HSEsol gives the (100) surface of Rb2CaCl2I2 in I4/mmm (13.3 Å film) a CBM depth below vacuum of 1.50 eV. HSE06 predicts that Nb-site Rh in Nb$_3$Se$_4$ in P6$_3$/m (with 16.7% rhodium) has an average DOS within approximately ±0.4 eV of the Fermi level of 0.252 states/eV per atom. LDA+U predicts that Y-site W in yttrium vanadate in C2/c (1-in-4 replacement) has a calculated gap between the highest occupied and lowest unoccupied levels of 0.000 eV. vdW-DF3-opt2 predicts that a neutral Sb vacancy (site 1 of 7) in InGa6Sb7 in P1 (28-atom cell, from the pure elements) (remark: doubtful: it includes the strain energy of another functional's geometry) has a defect formation energy of 2.29 eV. r2SCAN predicts that the (100) surface of SrV3O8 in C2/m (4.3 Å film) has a total magnetic moment per atom of 0.08 μB/atom. CHGNet 0.3.0 (machine-learned potential) gives TiTaMo$_3$ in Fmm2 a volume of 16.4 Å3/atom. r2SCAN predicts that Ba8Mg in I4/mmm has an average DOS within approximately ±0.2 eV of the Fermi level of 1.205 states/eV per atom. GAM gives Ca4PoTe3 in Pm-3m a harmonic mean of the directional hole effective masses of 0.317 m0, a shear modulus (VRH average) of 20.16 GPa, a Hill Young's modulus E$_H$ of 49.84 GPa, an ω$_{max}$(Γ) of the simulation cell of 149.2 cm^-1, an E$_{mix}$ (ref. CaPo and CaTe, both Fm$\bar{3}$m) of 6.295 meV/atom and a Voigt-Reuss-Hill Poisson ratio ν$_{VRH}$ of 0.236. LDA predicts that Au-site Ni in CaAu$_2$Al in P6$_3$/mmc (with 25% nickel) has an average DOS within approximately ±0.4 eV of the Fermi level of 0.488 states/eV per atom. r2SCAN gives the (001) Y$_2$InN surface in Cmcm (4.8 Å thick) an electron work function of 2.90 eV. r2SCAN gives B$_5$P$_2$AsBiSb in P1 a K$_0$ of 129 GPa. PBEsol predicts that ordered RbInSe$_{0.5}$S$_{1.5}$ in Pm (remark: doubtful) has a harmonic mean of the directional hole effective masses of 0.762 m0.